According to r2SCAN meta-GGA, an O atom (bonded to 2 In and 2 Ga; to 1 In and 2 Ga without the defect; 3.11 Å from the defect) at interstitial H (charge -1; as H on metal; nearest metals Ga at 1.8 Å, In at 1.9 Å, Ga at 2.8 Å, Ga at 3.0 Å and Zn at 3.2 Å) in amorphous 1:4:1 indium-gallium-zinc oxide (remark: not checked against measurements; a learned potential made the glass; usually not the lowest form at this charge; without the cell's charged background, about 0.2 eV higher per unit of positive charge; with the core hole its sign may differ) has an initial-state O 1s binding energy relative to the average for oxygen in the defect-free film of -0.18 eV and an initial-state oxygen 1s core-electron binding energy minus that of the same atom without the defect of 0.13 eV.
At the r2SCAN meta-GGA level, an O atom (bonded to 2 In and 2 Ga; 2.57 Å from the defect) at an O vacancy holding one H (charge -1; as H on metal; the missing O was bonded to 1 In, 2 Ga and 1 Zn; nearest metals Ga at 1.8 Å, Ga at 2.2 Å, In at 2.5 Å, Ga at 3.0 Å and Zn at 3.2 Å) in amorphous 3:2:1 indium-gallium-zinc oxide (remark: not checked against measurements; a learned potential made the glass; it may ionize in a larger cell; metals trap two of the electrons, and in HSE06 such forms are almost never as stable as charge +1; includes a lasting rearrangement of the glass; without the cell's charged background, about 0.2 eV higher per unit of positive charge; with the core hole its sign may differ) shows an initial-state O 1s binding energy relative to the average for oxygen in the defect-free film of 0.26 eV and an initial-state oxygen 1s core-electron binding energy minus that of the same atom without the defect of -0.18 eV.